First-principles data

Compound  Symmetry  Case  Theory  Remark  Result
MoP  P-6m2  Ni migration by the interstitial mechanism  optB86b-vdW on r²SCAN geometries  not checked against measurements  migration barrier (along [001]) 1.94 eV; upper bound on the migration barrier (in all three dimensions) 3.29 eV; solution energy at the highest saddle (against bulk Ni) 4.03 eV
niobium nitride Nb₄N₃  #139  Gaᵢ migration  RPBE on r²SCAN geometries  not checked against measurements  migration barrier (within the (001) plane) 3.41 eV; upper bound on the migration barrier (in all three dimensions) 4.54 eV; solution energy at the highest saddle (against bulk Ga) 7.21 eV
c-BAs  -  Geᵢ migration, path: the lowest for long-range travel, charge 0  r²SCAN  not checked against measurements  migration barrier 2.02 eV; migration volume (positive if pressure raises the barrier) -3.2 Å³; slope of the migration barrier with tensile biaxial strain in the (001) plane (minimum over orientations) -46 meV/%; slope of the migration barrier with tensile biaxial strain in the (001) plane (maximum over orientations) 164 meV/%; slope of the migration barrier with tensile strain under uniaxial stress along [110] (minimum over orientations) -86 meV/%; slope of the migration barrier with tensile strain under uniaxial stress along [110] (maximum over orientations) 130 meV/%
sinoite (Si₂N₂O)  -  Sbᵢ migration, path: the lowest for long-range travel along one line, charge -1  DD-r²SCAN  not checked against measurements  migration barrier 0.78 eV
NbN  P-6m2  Rh migration by the vacancy mechanism, on N's site, paired with a vacancy of N  r²SCAN  not checked against measurements; an upper bound; activation energies built on it missed their lab check  migration barrier (within the (001) plane) 3.60 eV; upper bound on the migration barrier (in all three dimensions) 4.50 eV; top of the highest hop in which the guest moves (above the lowest guest-vacancy pair) 0.68 eV
niobium silicide NbSi₂  #180  Moᵢ migration  optB86b-vdW on r²SCAN geometries  not checked against measurements  migration barrier (in all three dimensions) 0.87 eV; solution energy at the highest saddle (against bulk Mo) 5.33 eV
tungsten carbide WC  #187  Auᵢ migration  r²SCAN  not checked against measurements  migration barrier (within the (001) plane) 2.64 eV; upper bound on the migration barrier (in all three dimensions) 4.21 eV; solution energy at the highest saddle (against bulk Au) 16.33 eV; energy of the true interstitial above the lowest form, where it takes a host atom's site 1.00 eV; migration barrier as a true interstitial, never resting on a host atom's site 4.67 eV
HfSiO₄  #141  Coᵢ migration, path: the lowest for long-range travel along one line, charge 0  DD-r²SCAN  not checked against measurements  migration barrier 0.64 eV
Ir-Al compound IrAl  #221  vacancy-mediated migration of K, substitutional on the Al site, paired with V_Al  optB86b-vdW on r²SCAN geometries  not checked against measurements; an upper bound; activation energies built on it missed their lab check  migration barrier (in all three dimensions) 2.04 eV; top of the highest hop in which the guest moves (above the lowest guest-vacancy pair) 1.22 eV
iridium oxide IrO₂  #136  vacancy-mediated migration of Y, substitutional on the Ir site, paired with V_Ir  optB86b-vdW on r²SCAN geometries  not checked against measurements; a structure wasn't relaxed in its final electronic state; activation energies built on it missed their lab check  migration barrier (along [001]) 4.50 eV; upper bound on the migration barrier (in all three dimensions) 4.69 eV; top of the highest hop in which the guest moves (above the lowest guest-vacancy pair) 2.83 eV
zirconium nitride ZrN  #225  vacancy-mediated migration of Bi, substitutional on the N site, paired with V_N  optB86b-vdW on r²SCAN geometries  not checked against measurements; activation energies built on it missed their lab check  migration barrier (in all three dimensions) 3.09 eV; top of the highest hop in which the guest moves (above the lowest guest-vacancy pair) 2.56 eV
diffusion of the pair of substitutional B and a vacancy on Si sites along the (131) twin boundary in C54 TiSi2  -  with a the shortest axis and c the longest  RPBE  not checked against measurements  migration barrier (along [10-1]) 1.48 eV; migration barrier (in the plane, perpendicular to [10-1]) 1.55 eV; migration barrier in the easiest direction minus the bulk's 0.61 eV; migration barrier in the easiest direction minus the bulk's, plus the segregation energy -0.95 eV
Os  #194  vacancy-mediated migration of Li, substitutional on the Os site, paired with V_Os  r²SCAN  not checked against measurements  migration barrier (in all three dimensions) 2.79 eV; top of the highest hop in which the guest moves (above the lowest guest-vacancy pair) 0.74 eV; solute-vacancy binding energy (positive if they attract) 0.22 eV
diffusion of the interstitial H along the coincidence interface of RhAl(110) with O-terminated α-quartz SiO2(0001)  -  10:6 lattice match, 0° rotation, strains of 0.9% and -1.1% in SiO₂  PBEsol  the same calculation in r2SCAN missed its lab check; an idealized interface; metastable, as the host can rebuild around the defect  migration barrier (along [001]) 1.00 eV; migration barrier (along [1-10]) 1.10 eV; migration barrier in the easiest direction minus the bulk's 0.65 eV; migration barrier in the easiest direction minus the bulk's, plus the segregation energy -1.34 eV
Al  #225  vacancy-mediated migration of Li, substitutional on the Al site, paired with V_Al  r²SCAN  not checked against measurements  migration barrier (in all three dimensions) 0.80 eV; top of the highest hop in which the guest moves (above the lowest guest-vacancy pair) 0.55 eV; solute-vacancy binding energy (positive if they attract) 0.00 eV
Ni  -  Ni-vacancy-assisted migration of Ni-site Pd, path: the lowest for long-range travel  PBEsol  -  migration barrier 1.16 eV
ZrSi2  Cmcm  In migration by the vacancy mechanism, on Si's site, paired with a vacancy of Si, axes c < a < b  RPBE on r²SCAN geometries  not checked against measurements; activation energies built on it missed their lab check  migration barrier (within the (010) plane) 0.96 eV; upper bound on the migration barrier (in all three dimensions) 2.27 eV; top of the highest hop in which the guest moves (above the lowest guest-vacancy pair) 0.43 eV
diffusion of the pair of substitutional Sb and a vacancy on Si sites in bulk tetragonal MoSi2  -  -  RPBE  the same calculation in r2SCAN missed its lab check  migration barrier 0.89 eV
TiN  Fm-3m  Cd migration by the vacancy mechanism, on N's site, paired with a vacancy of N  optB86b-vdW on r²SCAN geometries  not checked against measurements; activation energies built on it missed their lab check  migration barrier (in all three dimensions) 3.25 eV; top of the highest hop in which the guest moves (above the lowest guest-vacancy pair) 1.74 eV
nickel silicide NiSi₂  #225  Rhᵢ migration  r²SCAN  not checked against measurements  migration barrier (in all three dimensions) 2.84 eV; solution energy at the highest saddle (against bulk Rh) 3.04 eV
diffusion of the interstitial N along the Σ3 (112)[1-10] symmetric tilt grain boundary in L12 Al3Sc  -  -  r²SCAN  not checked against measurements  migration barrier (along [1-10]) 1.29 eV; migration barrier (along [11-1]) 1.71 eV; migration barrier in the easiest direction minus the bulk's 0.23 eV; migration barrier in the easiest direction minus the bulk's, plus the segregation energy -0.75 eV
RhAl  Pm-3m  Sb migration by the vacancy mechanism, starting from Sb on Rh's site and a vacancy of Rh, whose lowest pair has Sb moved to Al's site  PBEsol on r²SCAN geometries  not checked against measurements; an upper bound; activation energies built on it missed their lab check  migration barrier (in all three dimensions) 3.36 eV; top of the highest hop in which the guest moves (above the lowest guest-vacancy pair) 0.72 eV
Mo2C  Pbcn  Ca migration by the vacancy mechanism, on Mo's site, paired with a vacancy of Mo, axes a < c < b  optB86b-vdW on r²SCAN geometries  not checked against measurements; activation energies built on it missed their lab check  migration barrier (along [001]) 3.69 eV; upper bound on the migration barrier (within the (010) plane) 3.75 eV; upper bound on the migration barrier (in all three dimensions) 3.88 eV; top of the highest hop in which the guest moves (above the lowest guest-vacancy pair) 2.79 eV
niobium carbide NbC  #225  vacancy-mediated migration of Zn, substitutional on the C site, paired with V_C  RPBE on r²SCAN geometries  not checked against measurements; the ideal crystal is unstable in this method; activation energies built on it missed their lab check  migration barrier (in all three dimensions) 2.47 eV; top of the highest hop in which the guest moves (above the lowest guest-vacancy pair) 2.47 eV